Computed values

Compound; Space group; System; Theory; Remark; Result
the second transition state in the aqueous cleavage of the Si-O bond of Si(NH2)3-OSiH3 (a cluster model of silicon oxynitride) by F⁻ with NH4⁺; -; "3 further explicit waters, etchant at 1 mol/L, its parts already together, associative path; at this point: H transfer"; B3LYP-D4/C-PCM; -; "Si-O bond distance (bond to the leaving group) 1.742 angstrom; magnitude of the imaginary wavenumber 1073 cm-1"
VSi2; P6222; C40 structure, in tension along [10-10], other stresses relaxed; RPBE; the same calculation in r2SCAN missed its lab check; ideal tensile strength (ITS, first local maximum in true stress) 23.5 GPa
monoclinic HfO2; P21/c; N on O's site next to Nb on Hf's site, in its lowest form at each charge; HSE06; not checked against measurements; "V_rel (q = -1, E_F = VBM) 0.4 Å^3; trace of the relaxation volume tensor for q = -1, E_F at the CBM 0.3 Å^3"
gas-phase dissociative attachment (e + Cr(CO)₅(PF₃) → PF₃ + Cr(CO)₅⁻); -; -; PBE0-D3(BJ)//ωB97X-D3(BJ); not checked against measurements; thermodynamic threshold (T = 0 K) -0.42 eV
diamond cubic Si; Fd-3m; Au_Si–V_Si, ground-state configuration in each charge state; HSE06; -; "algebraically smallest eigenvalue of P_ij, the elastic dipole tensor, in the -1 charge state with E_F at the valence-band edge (positive if the crystal expands) -32.1 eV; elastic dipole tensor, middle principal component, q = -1, E_F at VBM, positive if the defect expands the lattice -14.1 eV; maximum eigenvalue of the elastic dipole tensor P_ij for q = -1 and E_F = E_VBM (positive = expansive) -14.1 eV"
ZrO₂ (polar orthorhombic, No. 29) doped with Ca and W on 3.12% and 3.12% of the cation sites respectively; -; 0 GPa, Zr₃₀CaWO₆₄ quasirandom supercell, single configuration, single domain, 1-axis on the long axis, 3-axis on the polarization vector as defined from cubic fluorite; PBEsol; not checked against measurements; "C44 79 GPa; C55 80 GPa; C66 115 GPa"
the aqueous cleavage of the Si-C bond of Si(OH)2F-CH3 (a cluster model of a low-k organosilicate) by HF with H3O⁺; -; 3 further explicit waters, etchant at 1 mol/L, its parts already together, associative path; r2SCAN-D4/SMD//B3LYP-D4; this method missed its lab check; "ΔG of the reactant complex vs. separated reactants (25 °C) 22.0 kJ mol⁻¹; ΔG‡(TS1) vs. separated reactants (Si–F formation + H transfer, 25 °C) 54.9 kJ mol⁻¹; ΔG(INT) vs. separated reactants (adduct, 25 °C) 38.6 kJ mol⁻¹; ΔG‡(TS2) with respect to the separated reactants for Si–C scission with H transfer at 25 °C 135.9 kJ mol⁻¹; ΔG of the product complex vs. separated reactants (25 °C) -80.1 kJ mol⁻¹"
Ge–Ge scission by F⁻ in aqueous media (germanium modeled as the GeH₂(GeH₃)–GeH₃ cluster); -; 1 further explicit water, etchant at 1 mol/L, an alternative to the lowest path found, direct path with no adduct; LC-ωPBE-D3(BJ)/SMD//B3LYP-D4; "this method missed its lab check; rough, as a constrained structure stands in for a saddle; with so few waters the barrier may be far off; ωB97M-V's barriers for Ge and SiGe are far above those from measured etch rates"; overall free-energy barrier ΔG‡ (25 °C, largest climb from the reactants or any earlier minimum) 138.3 kJ mol⁻¹
reaction Ti(N(CH3)2)3(Cp)* → Ti(cyclo[CCHCHCHCH])(N(CH3)2)3* + H* on Si-terminated C54-TiSi2(111) precovered with 7.7 CH3 per nm²; -; supercell area of 1.82 nm²; rev-vdW-DF2; "this method missed its lab check on clean surfaces' barriers; the barrier may be too high, as the path starts above the reactants' lowest state; the surface itself rearranges; the layer rearranges into a higher form than its reference, and a lower one may exist"; transition-state energy relative to the gas-phase reactant 2.20 eV
adsorbed NH₂ on the clean (001) face of tetragonal W₂N (isostructural with β-Mo₂N); -; adsorbed as the whole molecule, 0.68 per square nanometre; vdW-DF2; "the same calculation in r2SCAN+rVV10 missed its lab check; the surface is metastable, as it has a lower form"; energy of adsorption, negative when adsorption is favorable -3.53 eV
third transition state in the aqueous oxidation of the Ge-Ge bond of Ge(OH)F2-GeH3 (a cluster model of germanium) by peracetic acid; -; "3 further explicit waters, etchant at 1 mol/L, multistep oxidation; at this point: Ge-O forms, O-O breaks and 2 H transfers"; B3LYP-D4/C-PCM; -; "internuclear distance of the scissile Ge–Ge bond to the leaving group 4.865 angstrom; magnitude of the imaginary wavenumber 447 cm-1; forming Ge–O bond distance 2.400 angstrom; bond angle between the attacking and departing groups 51 degrees"
TiN(111), with a full layer of O in the places of the next N, and H on one O in three; -; "C atom (in C12H35HfN4; bonded to 3 H and N; one of 4 alike) of reacted Hf(NEtMe)4 (turned into C12H35HfN4 (with H3 from the slab, on O)), coverage 0.62 per nm²"; r2SCAN ΔSCF on r2SCAN+rVV10 geometries; "its lab check passed, but had no case like this; an idealized termination; other products may be lower; the hole is probably overscreened in this small cell"; C 1s binding energy (referenced to the Fermi level, calibrated to one measured line) 287.05 eV
the gas-phase ligand exchange Cu(dmap)2 + SiH3N(CH3)2 → Cu(N(CH3)2)(dmap) + SiH3OCH(CH2N(CH3)2)(CH3); -; dmap: 1-dimethylamino-2-propoxide; collision-limit rate theory on ωB97M-V//ωB97X-D3(BJ); "not checked against measurements; no saddle was found, and the real rate may be far lower; a second search found a slower path, over a saddle"; "log10 k_∞ at 100 °C (upper limit, k_∞ in cm³ molecule⁻¹ s⁻¹) -15.8; log10 k_∞ at 200 °C (upper limit, k_∞ in cm³ molecule⁻¹ s⁻¹) -14.1; log10 k_∞ at 300 °C (upper limit, k_∞ in cm³ molecule⁻¹ s⁻¹) -13.0; log10 k_∞ at 400 °C (upper limit, k_∞ in cm³ molecule⁻¹ s⁻¹) -12.3"
AlH₂F adsorbed on Al-terminated D023-ZrAl₃(110); -; -; detailed balance with unit sticking on RPBE//rev-vdW-DF2; the same calculation in rev-vdW-DF2 missed its lab check on binding energies; "log10 k_des(200 °C) in s⁻¹ 0.7; log10 k_des(300 °C) in s⁻¹ 3.5; log10 k_des(400 °C) in s⁻¹ 5.4"
aqueous CH3C(O)OOH oxidation of Si-C in Si(OH)F₂-CH₃, a cluster model for low-k organosilicate glass; -; microsolvated by 3 additional H2O, c(etchant) = 1 mol/L, oxidation in multiple steps; ωB97M-V/C-PCM//B3LYP-D4; "this method missed its lab check; the change with temperature is unreliable; probably too high, as this functional overestimates saddles with a long O-O bond"; log10(k_Eyring/s⁻¹) per bond at 80 °C with 1 mol/L etchant -8.8
zero-bias junction of w-Al₀.₆₇Sc₀.₃₃N(0001) with Ti-terminated TiN(111) on both sides; -; 8 cation planes thick, ordered alloy with zigzag chains of the rarer cation, rock-salt TiN strained to fit the film, abrupt single-domain model, with Al in place of all the outermost cations at its top interface, polarized toward the top interface, at the interface that the polarization points toward; r2SCAN+rVV10; "not checked against measurements; the electrode is strained by up to 5.6%"; "distance between the film's outermost cation plane and the first electrode plane 2.60 angstrom; corrugation of the electrode plane nearest the film 0.06 angstrom; total Bader charge in the interface-side half of the electrode slab 0.60 e/nm²; mean Bader charge on the outermost nitrogen atoms of the film -2.34 e; Δz_max of the film's N beyond its outermost cations -0.50 angstrom"
elementary step N₂H₄* → NH₂NH* + H* on the Ru(0001) surface precovered by 3.1 Me-amd nm⁻²; -; 1.59 nm² cell, Me-amd: N,N'-dimethylacetamidinate; r2SCAN+rVV10//rev-vdW-DF2; "the same calculation in rev-vdW-DF2 missed its lab check on clean surfaces' barriers; the clean surface's cell may differ in width"; transition-state energy relative to that on the clean surface, both referenced to the gas phase 0.95 eV
m-ZrO₂; -; point defect Tc_Zr, charge -1, spin 1, about C1 symmetry, nucleus: O with 3 Zr at 2.09 to 2.16 Å, 2.71 Å from the atom with the most spin; HSE06; -; p contribution to the site's PAW-sphere spin magnetisation 0.024 electrons
solid Zr(C8H14NO2)2(NEt2)2 (C8H14NO2 has SMILES COCCN=C(C)C=C(C)[O-]); -; molecular solid, space group: P21/c, formula units per primitive cell: 4; r2SCAN-D4//rev-vdW-DF2; the same calculation in rev-vdW-DF2 missed its lab check on differences between like compounds; "sublimation energy excluding zero-point and thermal contributions 138.3 kJ mol⁻¹; estimated sublimation enthalpy ΔH_sub at 298 K (static ΔE_sub − 2RT) 133.4 kJ mol⁻¹; D4 dispersion correction to the static sublimation energy 98.7 kJ mol⁻¹"
Ga substituted at the Ru position in non-crystalline Ru₇₂B₂₈; -; mean of the per-site values; RPBE on r2SCAN geometries; "the same calculation in r2SCAN missed its lab check; a learned potential made the glass; some hops end in hardly any well; some hops differ from the host atom's; only 2 sites gave a value; sites were chosen for an easy hop of the host's atom"; difference in vacancy-mediated diffusion activation energy from Ru self-diffusion, taken as barrier difference less vacancy binding energy -0.80 eV
α-quartz GeO2; P3121; Mg on Ge's site, net spin 4 μB at charge +2 and 3 μB at charge +1, in a metastable form at charge +2 and +1; HISS; "the same atoms are lower as another defect; such values missed their lab check"; "relaxation energy in charge state +2, from the equilibrium geometry of charge state +1 1.33 eV; Huang–Rhys factor S for relaxation in charge state +2 from the geometry of charge state +1 42; effective harmonic phonon energy of the q = +2 potential energy curve in the +2/+1 configuration coordinate diagram 27 meV; relaxation energy in charge state +1, from the equilibrium geometry of charge state +2 1.38 eV; Huang–Rhys factor S for relaxation in charge state +1 from the geometry of charge state +2 37; effective harmonic phonon energy of the q = +1 potential energy curve in the +2/+1 configuration coordinate diagram 33 meV"
the aqueous oxidation of the Ge-H bond of Ge(GeH3)F2-H (a cluster model of germanium) by peracetic acid; -; 3 further explicit waters, etchant at 1 mol/L, multistep oxidation; ωB97M-V/SMD//B3LYP-D4; "this method missed its lab check; the change with temperature is unreliable; probably too high, as this functional overestimates saddles with a long O-O bond; ωB97M-V's barriers for Ge and SiGe are far above those from measured etch rates"; "overall free-energy barrier ΔG‡ (80 °C, largest climb from the reactants or any earlier minimum) 137.2 kJ mol⁻¹; log10(k_Eyring/s⁻¹) per bond at 80 °C with 1 mol/L etchant -7.4"
2-atom Sb cluster on the bare InP(110) surface; -; lowest-energy 3D or upright configuration; r2SCAN+rVV10; -; "minimum Sb–Sb distance within the cluster 2.75 angstrom; d_min(P_surf) 2.60 angstrom; sum of the Bader charges of the cluster atoms -0.01 e; total Hirshfeld spin moment of the cluster 1.7 μ_B; cluster/support interaction energy with the isolated cluster kept at its adsorbed geometry (positive for attraction) 1.32 eV"
low-cristobalite SiO₂(101) (single-silanol coverage: 4.9 nm⁻²); -; "band of the bend of CH bonded to two C and Ru (mixed with the Si-O stretch of OH bonded to Ru and Si; the 5th highest in wavenumber of 5 such; 6 modes per cell) at the reacting site before the step O-Ru(C5H5)* + H2O + H2O → O-Ru(OH)* + CpH + H2O (earlier: RuCp2 binds at O-H and loses Cp as CpH), 1.6 nm² surface cell"; r2SCAN+rVV10; not checked against measurements; infrared band strength per cell for out-of-plane polarisation 29 km/mol
a-In-Zn-O (cation ratio In:Zn = 1:5); -; "O atom (of a hydroxyl; neighbours Zn at 1.98 Å (which has 4 O), Zn at 2.01 Å (4 O), Zn at 2.07 Å (4 O); H at 0.982 Å; 0.98 Å from the defect) at two interstitial H from a split H2 (charge 0; as one H on metal and a hydroxyl; the metals nearest to either H are Zn at 1.7 Å, Zn at 1.7 Å, Zn at 2.3 Å, Zn at 2.4 Å and Zn at 2.6 Å)"; r2SCAN; "such values missed their lab check; a learned potential made the glass"; "¹⁷O QCC (C_Q) -5.19 MHz; asymmetry parameter η of the electric field gradient tensor 0.62"
F-terminated bixbyite In₂O₃(111) (3.4 F nm⁻²); -; ligand transfer F* + HCl → Cl* + HF, which hands Cl to a top In atom (originally bonded to 3 O and 3 F), 1.78 nm² supercell; HSE06-D3(BJ)//r2SCAN+rVV10; "not checked against measurements; the reagent may bind far more strongly at the surface's O"; reactant adsorption energy before reaction (negative means binding) -0.23 eV
anatase (TiO₂); -; point defect Bi_Ti, net magnetization 0 μB (q = +1), 1 μB (q = 0); DD-r2SCAN; "one charge is never the lowest (negative U); such values missed their lab check"; "relaxation energy in charge state +1, from the equilibrium geometry of charge state 0 1.04 eV; Huang–Rhys factor S for relaxation in charge state +1 from the geometry of charge state 0 16; effective harmonic phonon energy of the q = +1 potential energy curve in the +1/0 configuration coordinate diagram 59 meV; relaxation energy in charge state 0, from the equilibrium geometry of charge state +1 0.97 eV; Huang–Rhys factor S for relaxation in charge state 0 from the geometry of charge state +1 16; effective harmonic phonon energy of the q = 0 potential energy curve in the +1/0 configuration coordinate diagram 54 meV"
antipolar orthorhombic (Pbca) HfO2 with In on 6.25% of the cation sites and compensating vacancies on 1.56% of the O sites; -; clamped to the polar phase's (111) plane at -2% biaxial strain, in its own lowest orientation, one quasi-random Hf30In2O63 cell; r2SCAN+rVV10; -; "mean q_B(In) 2.02 e; mean q_B(Hf) 2.72 e; mean q_B(O) -1.36 e"
wurtzite GaN; P6₃mc; Cd_Ga–O_N, in the q = 0 charge state; r2SCAN; such values missed their lab check; "average initial-state N 1s core-level shift (CLS, binding-energy scale) from pristine bulk for 2 atoms in the shell 2.7 Å from the defect center, lower in value of the shell's 2 environments -0.55 eV; initial-state N 1s core-level binding energy shift relative to the pristine crystal for an atom 2.7 Å from the defect center (higher value of 2 inequivalent site types at that distance) -0.47 eV; initial-state N 1s core-level binding energy shift relative to the pristine crystal for an atom 3.0 Å from the defect center 0.20 eV; initial-state N 1s BE shift vs. the perfect crystal (avg. of 2 atoms, 3.3 Å from defect center) 0.18 eV; initial-state N 1s BE shift vs. the perfect crystal (avg. of 2 atoms, 3.7 Å from defect center) 0.15 eV; initial-state N 1s BE shift vs. the perfect crystal (avg. of 2 atoms, 4.0 Å from defect center) 0.11 eV"
ordinary O atom close to the interface between Si₄O₅N₂ and the underlying Si(001); -; 0.6 Å into the Si from interface 2, total charge +1, reaction: H in a bond of the channel → H on the interface's O; HSE06; "one path at one site in one model; an end point may not be fully relaxed; more than one step, with one saddle converged; the reactants have a lower arrangement; not checked against measurements"; activation barrier in the forward direction 1.63 eV
amorphous oxide with a metal composition of In:Ga:Zn = 2:2:1; -; "O atom (of a hydroxyl; neighbours Ga at 1.97 Å (which has 5 O), Ga at 1.99 Å (5 O), Zn at 2.37 Å (5 O); H at 0.990 Å; 0.99 Å from the defect) at interstitial H (charge +1; as a hydroxyl; nearest metals Ga at 2.3 Å, Ga at 2.5 Å, Ga at 2.5 Å, In at 2.6 Å and Zn at 3.0 Å)"; r2SCAN with half a core hole; "such values missed their lab check; a learned potential made the glass"; "O K-edge XAS onset shift vs. the same atom in the defect-free structure 2.07 eV; shift of the intensity-weighted mean energy of the O K-edge absorption vs. the same atom with the defect absent 1.27 eV"
the reaction MoCp2Cl2* → Mo(cyclo[CCHCHCHCH])CpCl2* + H* on Mo(110) precovered with 3.4 C2H5 per nm²; -; 1.75 nm² cell; RPBE//rev-vdW-DF2; "an adsorbed state may be short-lived; it may split as it lands; further bonds break past the saddle"; activation energy from the adsorbed reactant 0.45 eV